r2SCAN predicts that an O atom (bonded to 3 In and 1 Ga; 2.25 Å from the defect) at an O vacancy (charge +2; the missing O was bonded to 1 In and 2 Ga; nearest metals Ga at 1.7 Å, Ga at 2.2 Å, In at 2.3 Å, Zn at 3.1 Å and In at 3.3 Å) in amorphous phase of In-Ga-Zn-O with 2:1:1 cation stoichiometry (remark: not checked against measurements; a learned potential made the glass; includes a lasting rearrangement of the glass; without the cell's charged background, about 0.2 eV higher per unit of positive charge; with the core hole its sign may differ) has an initial-state ΔBE(O 1s) vs. the O mean in the defect-free film of 0.37 eV and an initial-state chemical shift of the O 1s XPS binding energy from the same atom's defect-free value of 0.56 eV.

r2SCAN gives an O atom (bonded to 1 In, 1 Ga and 1 Zn; 3.51 Å from the defect) at interstitial H (charge +1; as a hydroxyl; nearest metals Ga at 2.4 Å, Ga at 2.6 Å, In at 2.7 Å, Ga at 2.8 Å and Ga at 3.0 Å) in amorphous phase of In-Ga-Zn-O with 2:3:1 cation stoichiometry (remark: not checked against measurements; a learned potential made the glass; without the cell's charged background, about 0.2 eV higher per unit of positive charge; with the core hole its sign may differ) an initial-state ΔBE(O 1s) vs. the O mean in the defect-free film of 0.08 eV and an initial-state chemical shift of the O 1s XPS binding energy from the same atom's defect-free value of -0.09 eV.

r2SCAN predicts that an O atom (bonded to 1 In and 3 Zn; 3.69 Å from the defect) at an O vacancy holding two H (charge 0; as two H on metals; the missing O was bonded to 1 Ga and 3 Zn; nearest metals Ga at 1.6 Å, Zn at 2.1 Å, Zn at 2.2 Å, Zn at 2.7 Å and Zn at 3.4 Å) in amorphous phase of In-Ga-Zn-O with 1:3:6 cation stoichiometry (remark: not checked against measurements; a learned potential made the glass; with the core hole its sign may differ) has an initial-state ΔBE(O 1s) vs. the O mean in the defect-free film of -0.30 eV and an initial-state chemical shift of the O 1s XPS binding energy from the same atom's defect-free value of -0.04 eV.

r2SCAN predicts that an O atom (bonded to 2 Ga and 1 Zn; to 2 Ga and 2 Zn without the defect; 3.31 Å from the defect) at an O vacancy holding one H (charge +1; as H on metal; the missing O was bonded to 1 In, 1 Ga and 1 Zn; nearest metals Ga at 1.8 Å, Zn at 2.3 Å, In at 2.6 Å, Ga at 3.2 Å and Zn at 3.3 Å) in amorphous In-Ga-Zn oxide (In:Ga:Zn = 1:2:1) (remark: not checked against measurements; a learned potential made the glass; without the cell's charged background, about 0.2 eV higher per unit of positive charge; with the core hole its sign may differ) has an initial-state ΔBE(O 1s) vs. the O mean in the defect-free film of -0.35 eV and an initial-state chemical shift of the O 1s XPS binding energy from the same atom's defect-free value of -0.34 eV.

r2SCAN predicts that an O atom (bonded to 1 In and 2 Ga; 3.72 Å from the defect) at interstitial H (charge -1; as a hydroxyl; nearest metals Ga at 2.5 Å, Ga at 2.6 Å, Ga at 2.8 Å, Ga at 3.0 Å and Ga at 3.2 Å) in amorphous In-Ga oxide (In:Ga = 1:5) (remark: not checked against measurements; a learned potential made the glass; metals trap two of the electrons, and in HSE06 such forms are almost never as stable as charge +1; includes a lasting rearrangement of the glass; without the cell's charged background, about 0.2 eV higher per unit of positive charge; with the core hole its sign may differ) has an initial-state ΔBE(O 1s) vs. the O mean in the defect-free film of -0.16 eV and an initial-state chemical shift of the O 1s XPS binding energy from the same atom's defect-free value of -0.05 eV.

r2SCAN gives an O atom (bonded to 2 Ga and 1 Zn; 2.71 Å from the defect) at an O vacancy holding one H (charge -1; as H on metal; the missing O was bonded to 3 Ga; nearest metals Ga at 1.6 Å, Ga at 2.1 Å, Ga at 2.2 Å, Zn at 3.2 Å and Ga at 3.6 Å) in amorphous gallium zinc oxide with an atomic Ga:Zn ratio of 5:1 (remark: not checked against measurements; a learned potential made the glass; metals trap two of the electrons; without the cell's charged background, about 0.2 eV higher per unit of positive charge; with the core hole its sign may differ) an initial-state ΔBE(O 1s) vs. the O mean in the defect-free film of 0.10 eV and an initial-state chemical shift of the O 1s XPS binding energy from the same atom's defect-free value of 0.42 eV.

r2SCAN predicts that an O atom (neighbours Ga at 1.85 Å (which has 5 O), Ga at 2.00 Å (6 O), In at 2.13 Å (6 O); 2.84 Å from the defect) at interstitial H (charge -1; as H on metal; nearest metals Ga at 1.5 Å, Ga at 2.6 Å, Ga at 2.6 Å, In at 2.9 Å and Zn at 3.2 Å) in amorphous phase of In-Ga-Zn-O with 1:4:1 cation stoichiometry (remark: not checked against measurements; a learned potential made the glass; usually not the lowest form at this charge; includes a lasting rearrangement of the glass; without the cell's charged background, about 0.2 eV higher per unit of positive charge; with the core hole its sign may differ) has an initial-state ΔBE(O 1s) vs. the O mean in the defect-free film of -0.32 eV and an initial-state chemical shift of the O 1s XPS binding energy from the same atom's defect-free value of -0.29 eV.

r2SCAN gives an O atom (bonded to 1 In and 3 Zn; to 1 In and 2 Zn without the defect; 2.78 Å from the defect) at interstitial H (charge -1; as H on metal; nearest metals Zn at 1.7 Å, Zn at 1.8 Å, Zn at 2.9 Å, Zn at 2.9 Å and In at 3.1 Å) in amorphous In-Ga-Zn oxide (In:Ga:Zn = 5:1:6) (remark: not checked against measurements; a learned potential made the glass; usually not the lowest form at this charge; without the cell's charged background, about 0.2 eV higher per unit of positive charge; with the core hole its sign may differ) an initial-state ΔBE(O 1s) vs. the O mean in the defect-free film of -0.21 eV and an initial-state chemical shift of the O 1s XPS binding energy from the same atom's defect-free value of 0.01 eV.

r2SCAN gives an O atom (bonded to 2 In and 1 Zn; 3.34 Å from the defect) at an O vacancy holding two H (charge 0; as one H on metal and a hydroxyl; the missing O was bonded to 3 In; nearest metals In at 2.0 Å, In at 2.2 Å, In at 2.3 Å, Zn at 3.0 Å and In at 3.2 Å) in amorphous InGaZnO4 (remark: not checked against measurements; a learned potential made the glass; includes a lasting rearrangement of the glass; with the core hole its sign may differ) an initial-state ΔBE(O 1s) vs. the O mean in the defect-free film of -0.52 eV and an initial-state chemical shift of the O 1s XPS binding energy from the same atom's defect-free value of -0.01 eV.

r2SCAN gives an O atom (bonded to 2 Ga and 2 Zn; 2.48 Å from the defect) at an O vacancy (charge 0; the missing O was bonded to 1 Ga and 2 Zn; nearest metals Ga at 1.5 Å, Zn at 1.8 Å, Zn at 2.1 Å, Ga at 2.8 Å and Ga at 3.3 Å) in amorphous Ga-Zn oxide (Ga:Zn = 1:1) (remark: not checked against measurements; a learned potential made the glass; with the core hole its sign may differ) an initial-state ΔBE(O 1s) vs. the O mean in the defect-free film of -0.07 eV and an initial-state chemical shift of the O 1s XPS binding energy from the same atom's defect-free value of 0.30 eV.

r2SCAN gives an O atom (bonded to 1 In and 3 Zn; 3.09 Å from the defect) at an O vacancy holding two H (charge 0; as two H on metals; the missing O was bonded to 2 In and 2 Zn; nearest metals Zn at 1.9 Å, In at 2.4 Å, Zn at 2.6 Å, In at 2.8 Å and Zn at 3.0 Å) in amorphous indium zinc oxide with an atomic In:Zn ratio of 1:2 (remark: not checked against measurements; a learned potential made the glass; with the core hole its sign may differ) an initial-state ΔBE(O 1s) vs. the O mean in the defect-free film of 0.27 eV and an initial-state chemical shift of the O 1s XPS binding energy from the same atom's defect-free value of 0.02 eV.

r2SCAN gives an O atom (bonded to 1 Ga and 3 Zn; 3.39 Å from the defect) at an O vacancy (charge +2; the missing O was bonded to 2 In and 1 Zn; nearest metals In at 2.3 Å, In at 2.5 Å, Zn at 2.8 Å, Ga at 2.9 Å and Ga at 3.0 Å) in amorphous phase of In-Ga-Zn-O with 2:1:3 cation stoichiometry (remark: not checked against measurements; a learned potential made the glass; without the cell's charged background, about 0.2 eV higher per unit of positive charge; with the core hole its sign may differ) an initial-state ΔBE(O 1s) vs. the O mean in the defect-free film of 0.42 eV and an initial-state chemical shift of the O 1s XPS binding energy from the same atom's defect-free value of -0.14 eV.

r2SCAN predicts that an O atom (bonded to 2 In, 1 Ga and 1 Zn; 3.00 Å from the defect) at interstitial H (charge +1; as a hydroxyl; nearest metals Ga at 2.5 Å, In at 2.6 Å, In at 2.7 Å, In at 2.8 Å and In at 2.8 Å) in amorphous In-Ga-Zn oxide (In:Ga:Zn = 3:2:1) (remark: not checked against measurements; a learned potential made the glass; without the cell's charged background, about 0.2 eV higher per unit of positive charge; with the core hole its sign may differ) has an initial-state ΔBE(O 1s) vs. the O mean in the defect-free film of 0.42 eV and an initial-state chemical shift of the O 1s XPS binding energy from the same atom's defect-free value of 0.50 eV.

r2SCAN predicts that an O atom (of a hydroxyl; neighbours In at 2.23 Å (which has 7 O), In at 2.24 Å (6 O), In at 2.52 Å (5 O); H at 0.967 Å; 0.97 Å from the defect) at interstitial H (charge -1; as a hydroxyl; nearest metals In at 2.5 Å, In at 2.7 Å, In at 2.9 Å, In at 2.9 Å and In at 3.1 Å) in amorphous In2O3 (remark: not checked against measurements; a learned potential made the glass; the structure isn't a minimum in HSE06; it may ionize in a larger cell; metals trap two of the electrons, and in HSE06 such forms are almost never as stable as charge +1; without the cell's charged background, about 0.2 eV higher per unit of positive charge; with the core hole its sign may differ) has an initial-state ΔBE(O 1s) vs. the O mean in the defect-free film of 0.51 eV and an initial-state chemical shift of the O 1s XPS binding energy from the same atom's defect-free value of 0.71 eV.

r2SCAN gives an O atom (bonded to 1 In, 1 Ga and 1 Zn; to 1 In, 1 Ga and 2 Zn without the defect; 1.60 Å from the defect) at interstitial H (charge -1; as a hydroxyl; nearest metals Zn at 2.3 Å, Zn at 2.7 Å, Zn at 2.7 Å, Ga at 2.8 Å and In at 2.8 Å) in amorphous phase of In-Ga-Zn-O with 1:1:4 cation stoichiometry (remark: not checked against measurements; a learned potential made the glass; metals trap two of the electrons, and in HSE06 such forms are almost never as stable as charge +1; includes a lasting rearrangement of the glass; without the cell's charged background, about 0.2 eV higher per unit of positive charge; with the core hole its sign may differ) an initial-state ΔBE(O 1s) vs. the O mean in the defect-free film of 0.12 eV and an initial-state chemical shift of the O 1s XPS binding energy from the same atom's defect-free value of -0.28 eV.

r2SCAN predicts that an O atom (neighbours In at 2.14 Å (which has 6 O), In at 2.16 Å (5 O), In at 2.17 Å (6 O), In at 2.27 Å (5 O); 2.53 Å from the defect) at an O vacancy holding two H (charge 0; as two H on metals; the missing O was bonded to 1 In and 2 Ga; nearest metals Ga at 2.0 Å, Ga at 2.1 Å, In at 2.4 Å, In at 2.9 Å and Ga at 3.6 Å) in amorphous indium gallium oxide with an atomic In:Ga ratio of 2:1 (remark: not checked against measurements; a learned potential made the glass; with the core hole its sign may differ) has an initial-state ΔBE(O 1s) vs. the O mean in the defect-free film of 0.08 eV and an initial-state chemical shift of the O 1s XPS binding energy from the same atom's defect-free value of -0.30 eV.

r2SCAN gives an O atom (bonded to 2 In and 2 Zn; 3.13 Å from the defect) at interstitial H (charge -1; as a hydroxyl; nearest metals In at 2.5 Å, In at 2.7 Å, In at 2.8 Å, In at 2.8 Å and In at 3.1 Å) in amorphous In-Zn oxide (In:Zn = 1:1) (remark: not checked against measurements; a learned potential made the glass; it may ionize in a larger cell; metals trap two of the electrons, and in HSE06 such forms are almost never as stable as charge +1; without the cell's charged background, about 0.2 eV higher per unit of positive charge; with the core hole its sign may differ) an initial-state ΔBE(O 1s) vs. the O mean in the defect-free film of 0.15 eV and an initial-state chemical shift of the O 1s XPS binding energy from the same atom's defect-free value of -0.04 eV.

r2SCAN gives an O atom (bonded to 1 In, 1 Ga and 2 Zn; 2.60 Å from the defect) at an O vacancy holding one H (charge +1; as H on metal; the missing O was bonded to 2 Ga and 1 Zn; nearest metals Ga at 1.8 Å, Ga at 1.9 Å, Zn at 2.2 Å, Ga at 2.9 Å and Zn at 3.4 Å) in amorphous phase of In-Ga-Zn-O with 1:3:2 cation stoichiometry (remark: not checked against measurements; a learned potential made the glass; without the cell's charged background, about 0.2 eV higher per unit of positive charge; with the core hole its sign may differ) an initial-state ΔBE(O 1s) vs. the O mean in the defect-free film of 0.33 eV and an initial-state chemical shift of the O 1s XPS binding energy from the same atom's defect-free value of 0.37 eV.

r2SCAN predicts that an O atom (bonded to 1 In and 2 Zn; to 1 In and 3 Zn without the defect; 1.47 Å from the defect) at interstitial H (charge +1; as a hydroxyl; nearest metals Zn at 2.3 Å, Zn at 2.3 Å, Zn at 2.6 Å, Zn at 2.6 Å and Zn at 2.7 Å) in amorphous indium zinc oxide with an atomic In:Zn ratio of 1:5 (remark: not checked against measurements; a learned potential made the glass; without the cell's charged background, about 0.2 eV higher per unit of positive charge; with the core hole its sign may differ) has an initial-state ΔBE(O 1s) vs. the O mean in the defect-free film of -0.17 eV and an initial-state chemical shift of the O 1s XPS binding energy from the same atom's defect-free value of -0.14 eV.

r2SCAN gives an O atom (bonded to 3 Ga; 3.87 Å from the defect) at interstitial H (charge -1; as a hydroxyl; nearest metals Ga at 2.4 Å, Ga at 2.4 Å, Ga at 2.6 Å, Ga at 2.6 Å and Ga at 2.6 Å) in amorphous Ga2O3 (remark: not checked against measurements; a learned potential made the glass; metals trap two of the electrons; includes a lasting rearrangement of the glass; without the cell's charged background, about 0.2 eV higher per unit of positive charge; with the core hole its sign may differ) an initial-state ΔBE(O 1s) vs. the O mean in the defect-free film of 0.44 eV and an initial-state chemical shift of the O 1s XPS binding energy from the same atom's defect-free value of 0.01 eV.

r2SCAN gives an O atom (bonded to 2 In and 1 Ga; 3.74 Å from the defect) at an O vacancy holding one H (charge +1; as H on metal; the missing O was bonded to 2 In and 2 Ga; nearest metals Ga at 1.9 Å, In at 2.3 Å, Ga at 2.4 Å, In at 2.5 Å and Ga at 3.4 Å) in amorphous In-Ga oxide (In:Ga = 3:1) (remark: not checked against measurements; a learned potential made the glass; the structure isn't a minimum in HSE06; includes a lasting rearrangement of the glass; without the cell's charged background, about 0.2 eV higher per unit of positive charge; with the core hole its sign may differ) an initial-state ΔBE(O 1s) vs. the O mean in the defect-free film of 0.16 eV and an initial-state chemical shift of the O 1s XPS binding energy from the same atom's defect-free value of 0.23 eV.

r2SCAN gives an O atom (bonded to 1 In, 1 Ga and 2 Zn; 2.89 Å from the defect) at an O vacancy (charge +2; the missing O was bonded to 1 In, 2 Ga and 1 Zn; nearest metals Zn at 2.2 Å, Ga at 2.3 Å, Ga at 2.4 Å, In at 2.5 Å and Zn at 3.4 Å) in amorphous phase of In-Ga-Zn-O with 3:1:2 cation stoichiometry (remark: not checked against measurements; a learned potential made the glass; without the cell's charged background, about 0.2 eV higher per unit of positive charge; with the core hole its sign may differ) an initial-state ΔBE(O 1s) vs. the O mean in the defect-free film of -0.08 eV and an initial-state chemical shift of the O 1s XPS binding energy from the same atom's defect-free value of 0.12 eV.

r2SCAN predicts that an O atom (bonded to 2 Ga and 1 Zn; 3.05 Å from the defect) at interstitial H (charge -1; as H on metal; nearest metals Zn at 1.6 Å, Zn at 1.7 Å, Zn at 2.7 Å, Zn at 2.9 Å and Zn at 3.0 Å) in amorphous gallium zinc oxide with an atomic Ga:Zn ratio of 1:5 (remark: not checked against measurements; a learned potential made the glass; usually not the lowest form at this charge; includes a lasting rearrangement of the glass; without the cell's charged background, about 0.2 eV higher per unit of positive charge; with the core hole its sign may differ) has an initial-state ΔBE(O 1s) vs. the O mean in the defect-free film of 0.05 eV and an initial-state chemical shift of the O 1s XPS binding energy from the same atom's defect-free value of -0.03 eV.

r2SCAN predicts that an O atom (bonded to 1 Ga and 3 Zn; 2.86 Å from the defect) at an O vacancy (charge 0; the missing O was bonded to 1 Ga and 2 Zn; nearest metals Ga at 1.5 Å, Zn at 1.5 Å, Zn at 1.9 Å, Ga at 3.0 Å and Zn at 3.3 Å) in amorphous gallium zinc oxide with an atomic Ga:Zn ratio of 1:2 (remark: not checked against measurements; a learned potential made the glass; with the core hole its sign may differ) has an initial-state ΔBE(O 1s) vs. the O mean in the defect-free film of -0.13 eV and an initial-state chemical shift of the O 1s XPS binding energy from the same atom's defect-free value of 0.10 eV.

r2SCAN predicts that an O atom (bonded to 2 In and 1 Zn; 2.91 Å from the defect) at an O vacancy (charge 0; the missing O was bonded to 3 In and 1 Zn; nearest metals Zn at 1.8 Å, In at 1.8 Å, In at 2.5 Å, In at 2.7 Å and Zn at 3.8 Å) in amorphous In-Zn oxide (In:Zn = 2:1) (remark: not checked against measurements; a learned potential made the glass; with the core hole its sign may differ) has an initial-state ΔBE(O 1s) vs. the O mean in the defect-free film of -0.53 eV and an initial-state chemical shift of the O 1s XPS binding energy from the same atom's defect-free value of -0.12 eV.

r2SCAN gives an O atom (bonded to 1 In and 2 Ga; 2.88 Å from the defect) at an O vacancy (charge +2; the missing O was bonded to 1 In and 2 Ga; nearest metals Ga at 1.8 Å, In at 1.9 Å, Ga at 2.9 Å, Ga at 3.2 Å and In at 3.7 Å) in amorphous In-Ga oxide (In:Ga = 1:1) (remark: not checked against measurements; a learned potential made the glass; without the cell's charged background, about 0.2 eV higher per unit of positive charge; with the core hole its sign may differ) an initial-state ΔBE(O 1s) vs. the O mean in the defect-free film of 0.31 eV and an initial-state chemical shift of the O 1s XPS binding energy from the same atom's defect-free value of 0.15 eV.

r2SCAN gives an O atom (bonded to 1 In and 3 Zn; 3.43 Å from the defect) at an O vacancy (charge +2; the missing O was bonded to 4 Zn; nearest metals Zn at 1.8 Å, Zn at 1.9 Å, Zn at 2.0 Å, Zn at 2.1 Å and Zn at 3.0 Å) in amorphous indium zinc oxide with an atomic In:Zn ratio of 1:3 (remark: not checked against measurements; a learned potential made the glass; without the cell's charged background, about 0.2 eV higher per unit of positive charge; with the core hole its sign may differ) an initial-state ΔBE(O 1s) vs. the O mean in the defect-free film of -0.21 eV and an initial-state chemical shift of the O 1s XPS binding energy from the same atom's defect-free value of 0.12 eV.

r2SCAN predicts that an O atom (bonded to 4 In; 2.58 Å from the defect) at interstitial H (charge +1; as a hydroxyl; nearest metals In at 2.5 Å, In at 2.6 Å, In at 2.6 Å, In at 2.8 Å and In at 3.1 Å) in amorphous phase of In-Ga-Zn-O with 10:1:1 cation stoichiometry (remark: not checked against measurements; a learned potential made the glass; includes a lasting rearrangement of the glass; without the cell's charged background, about 0.2 eV higher per unit of positive charge; with the core hole its sign may differ) has an initial-state ΔBE(O 1s) vs. the O mean in the defect-free film of 0.57 eV and an initial-state chemical shift of the O 1s XPS binding energy from the same atom's defect-free value of -0.05 eV.

r2SCAN predicts that an O atom (of a hydroxyl; neighbours Ga at 1.85 Å (which has 4 O), Ga at 1.90 Å (4 O); H at 0.996 Å; 1.0 Å from the defect) at interstitial H (charge -1; as a hydroxyl; nearest metals Ga at 2.4 Å, Ga at 2.4 Å, Ga at 2.6 Å, Ga at 2.9 Å and Ga at 3.0 Å) in amorphous gallium zinc oxide with an atomic Ga:Zn ratio of 2:1 (remark: not checked against measurements; a learned potential made the glass; metals trap two of the electrons; includes a lasting rearrangement of the glass; without the cell's charged background, about 0.2 eV higher per unit of positive charge; with the core hole its sign may differ) has an initial-state ΔBE(O 1s) vs. the O mean in the defect-free film of 0.92 eV and an initial-state chemical shift of the O 1s XPS binding energy from the same atom's defect-free value of 0.90 eV.

r2SCAN predicts that an O atom (of a hydroxyl; neighbours In at 2.25 Å (which has 3 O), In at 2.27 Å (6 O), In at 2.34 Å (6 O); H at 0.986 Å; 0.99 Å from the defect) at interstitial H (charge -1; as a hydroxyl; nearest metals In at 2.3 Å, Zn at 2.5 Å, In at 2.5 Å, In at 2.7 Å and Zn at 3.0 Å) in amorphous phase of In-Ga-Zn-O with 5:1:3 cation stoichiometry (remark: not checked against measurements; a learned potential made the glass; metals trap two of the electrons, and in HSE06 such forms are almost never as stable as charge +1; includes a lasting rearrangement of the glass; without the cell's charged background, about 0.2 eV higher per unit of positive charge; with the core hole its sign may differ) has an initial-state ΔBE(O 1s) vs. the O mean in the defect-free film of 0.69 eV and an initial-state chemical shift of the O 1s XPS binding energy from the same atom's defect-free value of 0.39 eV.

r2SCAN predicts that an O atom (bonded to 2 Ga and 1 Zn; to 2 Ga and 2 Zn without the defect; 3.95 Å from the defect) at interstitial H (charge -1; as a hydroxyl; nearest metals Ga at 2.5 Å, Ga at 2.5 Å, In at 2.6 Å, In at 2.7 Å and In at 2.8 Å) in amorphous phase of In-Ga-Zn-O with 4:1:1 cation stoichiometry (remark: not checked against measurements; a learned potential made the glass; the structure isn't a minimum in HSE06; metals trap two of the electrons, and in HSE06 such forms are almost never as stable as charge +1; without the cell's charged background, about 0.2 eV higher per unit of positive charge; with the core hole its sign may differ) has an initial-state ΔBE(O 1s) vs. the O mean in the defect-free film of 0.14 eV and an initial-state chemical shift of the O 1s XPS binding energy from the same atom's defect-free value of 0.27 eV.

r2SCAN gives an O atom (bonded to 3 In; 3.27 Å from the defect) at an O vacancy (charge +2; the missing O was bonded to 3 In; nearest metals In at 2.3 Å, In at 2.4 Å, In at 2.4 Å, In at 3.2 Å and In at 3.5 Å) in amorphous indium zinc oxide with an atomic In:Zn ratio of 5:1 (remark: not checked against measurements; a learned potential made the glass; without the cell's charged background, about 0.2 eV higher per unit of positive charge; with the core hole its sign may differ) an initial-state ΔBE(O 1s) vs. the O mean in the defect-free film of -0.04 eV and an initial-state chemical shift of the O 1s XPS binding energy from the same atom's defect-free value of 0.19 eV.